r2SCAN gives SrPtCu [Imma] a size of the Cu NMR quadrupolar coupling CQ of 29.7 MHz and a highest nuclear quadrupole resonance frequency of copper of 16.3 MHz.